Calculated properties

- Sn at the Σ9 (114)[1-10] symmetric tilt grain boundary in fcc Rh, 0.82 solute atoms per nm²: r2SCAN (remark: this method missed its lab check) most negative segregation energy among the sites, from the most stable site in bulk Rh (negative = attractive) -0.64 eV
- In diffusion along the coincidence interface of Rh(111) with Ti-terminated TiN(111), matched at 16:13 surface cells, rotated by 13.9°, TiN strained by -0.4% and -0.4%: r2SCAN (remark: this method missed its lab check; an idealized interface; metastable, as the host can rebuild around the defect) solute segregation energy from the preferred site in bulk rhodium (negative for binding) -0.26 eV
- Al diffusion along the coincidence interface of Rh(111) with Al-terminated α-Al2O3(0001), coincidence-site match of 3:1 surface cells, θ = 30°, Al2O3 strain -2.2%, -2.2%: r2SCAN (remark: this method missed its lab check; an idealized interface; the cell's two interfaces act on each other across the thin layer) solute segregation energy from the preferred site in bulk rhodium (negative for binding) -0.39 eV